First-principles data

Mg-Ru-Ga compound MgRuGa, (100) thin film, film thickness ~10 Å, plane indexed on the ordered lattice, Zn replacing the outermost Ga atoms / DFT-r2SCAN / work function 4.32 eV
CN, (010) thin film, approx. thickness 11 Å, Ge instead of the outermost C / N12 / work function 4.55 eV
(010)-oriented orthorhombic Ag2AsSe3 surface [No. 44], d_slab = 18.0 Å / DFT-r2SCAN (remark: doubtful) / work function 5.40 eV
(11-20)-oriented hexagonal scandium tin bismuth nitride Sc4SnBiN2 surface [No. 187], d_slab = 5.0 Å / r2SCAN+D3(BJ) / work function 3.40 eV
yttrium scandium antimonide YScSb2, (001) thin film, slab thickness ca. 8 Å, Miller indices {110} referred to the underlying cubic lattice / DFT-r2SCAN / work function 3.95 eV
magnesium yttrium arsenide Mg2YAs2, (11-20) thin film, slab thickness of about 11 Å, surface indexed in the ordered cell / DFT-PBEsol / work function 3.39 eV
(001)-oriented orthorhombic Ti-V compound TiV3 surface [No. 63], d_slab = 8.4 Å / MVS / work function 4.66 eV
(100)-oriented tetragonal La-Rh-Ga compound LaRhGa3 surface [No. 107], d_slab = 8.6 Å / DFT-PBEsol / work function 3.97 eV
Fe4Co3 [R-3m], (0001) surface, 17.0 Å film / DFT-PBEsol / work function 4.07 eV
(10-10)-oriented rhombohedral Sr-Ni-Cu compound SrNiCu2 surface [No. 166], d_slab = 3.6 Å / DFT-HSE06 / work function 3.93 eV
PtSSe, I incorporated on the Se sublattice in a sheet, 1 in every 12 substituted / DFT-HSE06 (remark: doubtful: a missing or small moment may come from starting with too little spin, or none) / work function 4.99 eV
Y-Sc-Ga compound YScGa, (100) thin film, slab thickness of about 8 Å, surface indexed in the ordered cell / DFT (LDA) / work function 4.07 eV
(11-20)-oriented hexagonal strontium copper germanide SrCuGe surface [No. 194], d_slab = 8.3 Å / DFT (LDA) / work function 3.33 eV
Zr2WVC4 [R3m], (11-20) surface, 7.9 Å film / DFT-r2SCAN / work function 3.49 eV
(101)-oriented tetragonal Pd-Au-Al compound PdAuAl4 surface [No. 123], d_slab = 13.7 Å / DFT-HSE06 / work function 4.35 eV
(100)-oriented tetragonal Np-Pd-In compound Np2Pd2In surface [No. 127], d_slab = 3.8 Å / DFT-HSE06 (remark: not the ground state) / work function 3.12 eV
cobalt(IV) oxide, Ni incorporated on the Co sublattice in a sheet, 1 in every 12 substituted / DFT-PBEsol / work function 7.57 eV
Mg-Rh compound Mg2Rh, (110) thin film, around 11 Å in thickness / DFT (LDA) / work function 4.23 eV
(100)-oriented monoclinic GeSi3TiZr surface [No. 5], d_slab = 4.3 Å / DFT-r2SCAN / work function 4.01 eV
(001)-oriented monoclinic Fe-Pd-Ag compound Fe2Pd6Ag surface [No. 12], d_slab = 7.6 Å / HSE12s / work function 4.34 eV
SrPtGa [P-6m2], (11-20) surface, 8.6 Å film / DFT-r2SCAN (remark: doubtful) / work function 3.34 eV
(11-20)-oriented hexagonal C2GaGeV4 surface [No. 187], d_slab = 7.3 Å / DFT (LDA) / work function 4.24 eV
(100)-oriented monoclinic tantalum niobium germanide TaNbGe4 surface [No. 12], d_slab = 8.5 Å / DFT-r2SCAN / work function 4.26 eV
(001)-oriented orthorhombic PS4Sc5 surface [No. 71], d_slab = 9.1 Å / optB88-vdW / work function 2.88 eV